First-principles data

51R-SiC (uniaxial strain ∥ [0001]: +3.6%, transverse dimensions constant) was studied in r2SCAN, where its strain energy Es equals 22.59 meV per atom and its σ (uniaxial, tension positive) equals 18.96 GPa.
Within PET-MAD-S 1.6+D3(BJ) (machine-learned potential), monoclinic MgZnSSe in Pm, no. 6 ((001)-plane biaxial strain: +1.6%, cell clamped out of plane) is found to have a strain energy Es of 5.030 meV per atom and an average in-plane stress (tensile positive) of 2.177 GPa.
Ag7Zr6F31 in R-3 (+0.5% uniaxial strain along [11-20]) was studied in r2SCAN, where its strain energy Es equals 0.084 meV per atom and its σ (uniaxial, tension positive) equals 0.430 GPa.
orthorhombic In3Ga5Sb5As3 in Pmm2, no. 25 ((100)-plane biaxial strain: +1.5%, cell clamped out of plane) was studied in vdW-DF2, where its strain energy Es equals 3.598 meV per atom and its average in-plane stress (tensile positive) equals 1.176 GPa.